Within transition-state theory on rev-vdW-DF2//r2SCAN+rVV10 (no better than guessing on published processes), the initial uptake of tricarbonyl(trimethylenemethane)ruthenium after the inhibitor acetylacetone (enol) (100 Pa; a full layer wherever it stays) on clean Ru(0001) vs. β-Si3N4(0001) (6.0 OH/nm², 6.0 NH/nm²) (under 10 Pa of precursor) (remark: this method missed its lab check on sticking probabilities; first steps on ideal surfaces, not a film's selectivity; the slab has a lower form; this approach missed its lab check on selectivity; uptake on Ru(0001) is rough; uptake on hydroxylated Si3N4 may be too low) is found to have a log₁₀ of the uptake selectivity ratio, Ru(0001) over hydroxylated Si3N4, at 150 °C of 3.7.